DFT results

formula & space group & case & method & remark & result \\
\hline
orthorhombic RbKPdBr4 & Pmmm, no. 47 & neutral Va_Pd defect, 28-site supercell, all Δμ = 0 relative to the elemental phases & AM05 & doubtful: it includes the strain energy of another functional's geometry & ΔEf 2.64 eV \\
monoclinic Ba2PtAs2 & C2/m, no. 12 & Si_As defect (3-fold site), substituted fraction x = 1/12 & GGA-PBEsol & - & D(E) averaged from about 0.4 eV below to about 0.4 eV above EF 0.425 states/eV per atom \\
orthorhombic MgGa & Cmcm, no. 63 & (110) surface, 11.0 Å thick layer & HSE06 hybrid DFT & - & calculated bandgap energy 0.00 eV \\
tetragonal RuPtNi2Al2 & P4mm, no. 99 & (110) surface, 7.9 Å thick layer & r2SCAN+rVV10 & - & workfunction 4.97 eV \\
ZrRhSn & P-62c & Bi substituting for Sn, 1 in 12 & HSE06 hybrid DFT & - & substitution energy E_sub 0.81 eV \\
tetragonal WSi2C3 & I-4m2, no. 119 & - & r2SCAN meta-GGA & - & calculated bandgap energy 0.00 eV \\
orthorhombic Cd2Mg5ZnTe8 & Amm2, no. 38 & - & r2SCAN meta-GGA & - & formation energy from the elements -0.87 eV atom⁻¹ \\
CaScPt2Ga2 & P-3m1 & (11-20) surface, 4.4 Å film & HSE12s & doubtful: it includes the strain energy of another functional's geometry & E_surf 1.33 J m⁻² \\
orthorhombic Zr2TiGeO8 & Cmm2, no. 35 & neutral Va_Zr defect (site 2 of 2), 24-atom host supercell & r2SCAN meta-GGA & - & cell spin magnetic moment 4 μ_B; maximum atom-resolved spin moment 0.909 μ_B \\
tetragonal Nb2Co2GaBi & I-42d, no. 122 & neutral Va_Co defect, 24-site supercell, all Δμ = 0 relative to the elemental phases & GAM & doubtful: it includes the strain energy of another functional's geometry & ΔEf 1.94 eV \\
Ti6CoNi2Pd3 & Cmmm & - & HSE12 & doubtful: the cell and its end members may not have kept one structure & mixing energy relative to Ti2CoPd and Ti2NiPd in the P4/mmm structure 8.667 meV per atom \\
rhombohedral Ba3Sc4O9 & R-3m, no. 166 & Mn_Sc defect (site 2 of 2), substituted fraction x = 1/12 & r2SCAN meta-GGA & - & cell spin magnetic moment 4 μ_B; maximum atom-resolved spin moment 3.437 μ_B \\
orthorhombic WMo & Cmme, no. 67 & (010) surface, 4.5 Å thick layer & MACE-MPA-0 (machine-learned potential) & - & E_surf 2.82 J m⁻² \\
orthorhombic Ca6Ir6AlGa2 & Immm, no. 71 & - & r2SCAN meta-GGA & - & formation energy from the elements -0.67 eV atom⁻¹ \\
PtPdS4 & P21/c & - & HISS & - & calculated largest eigenvalue gap in the neighborhood of the Fermi level 1.826 eV; calculated energy of the lowest unoccupied state relative to the highest occupied state 1.826 eV \\
trigonal Sn3S5Se & P31m, no. 157 & 2D form, 2-layer & HISS & - & conduction-band effective mass 0.35 m₀ \\
Sc6Te3S2 & C2 & - & HSEsol+SOC & - & D(E) averaged from about 0.4 eV below to about 0.4 eV above EF 0.424 states/eV per atom \\
tetragonal ZrW2MoN2 & P4mm, no. 99 & (110) surface, 6.4 Å thick layer & HSE06 hybrid DFT & - & workfunction 3.89 eV \\
orthorhombic Sr3SeTe2 & Immm, no. 71 & (001) surface, 6.9 Å thick layer & HSE06 hybrid DFT & - & average nearest-neighbor distance 3.192 Å; extent of the slab's atomic coordinates along the surface normal 4.780 Å; smallest interatomic separation 3.084 Å \\
Sr6ZnBi2 & P31m & neutral Sr vacancy (11-fold site), 27-atom cell & DFT-LDA & doubtful: the average over energy may be far from the value at the Fermi level itself, and can even change the other way & D(E) averaged from about 0.4 eV below to about 0.4 eV above EF 0.549 states/eV per atom \\
Ba2LaRuO6 & R-3 & N substituting for O, 1 in 18 & r2SCAN meta-GGA & not the ground state & cell length a 6.022 Å; unit-cell edge length c 14.92 Å; average nearest-neighbor distance at the doped site 1.670 Å; volumetric strain based on volume per atom 0.495 % \\
monoclinic V2O5 & P21/c, no. 14 & 2D form, 2-layer & r2SCAN+D3(BJ) & - & conduction-band effective mass 1.02 m₀ \\
hexagonal ZrNiSi & P63mc, no. 186 & - & HSE06 hybrid DFT & - & calculated bandgap energy 0.00 eV \\
chalcopyrite ZnSiAs2 & I-42d & Br substituting for As, 1 in 16 & DFT-LDA & doubtful: it includes the strain energy of another functional's geometry & substitution energy E_sub 1.12 eV \\
orthorhombic U4Co3PtSn2 & Amm2, no. 38 & - & GGA-PBEsol & - & net magnetic moment μ 0.37 μ_B/atom \\
monoclinic Y2Ag2MgGa2 & C2/m, no. 12 & - & GGA-PBEsol & - & formation energy from the elements -0.44 eV atom⁻¹ \\
trigonal PtSbSe & P3m1, no. 156 & (11-20) surface, 7.8 Å thick layer & BEEF-vdW & - & calculated bandgap energy 0.00 eV \\
monoclinic HfNb2Se6 & C2/m, no. 12 & 2D form, 1-layer & rVV10 & - & workfunction 5.27 eV \\
tetragonal Pt4Sn & I4/m, no. 87 & (100) surface, 9.4 Å thick layer & HSE06 hybrid DFT & - & D(E) averaged from about 0.2 eV below to about 0.2 eV above EF 0.561 states/eV per atom \\
monoclinic HfVO4 & P2/c, no. 13 & neutral Va_O defect (4-fold site), 24-site supercell, all Δμ = 0 relative to the elemental phases & r2SCAN meta-GGA & - & ΔEf 5.18 eV \\
rhombohedral RhPt2Zn & R-3m, no. 166 & (10-10) surface, 7.9 Å thick layer & HISS & doubtful & net magnetic moment μ 0.46 μ_B/atom \\
orthorhombic Cu2AlTeSe2 & Cmc21, no. 36 & (110) surface, 11.9 Å thick layer & GGA-PBEsol & - & D(E) averaged from about 0.2 eV below to about 0.2 eV above EF 0.550 states/eV per atom \\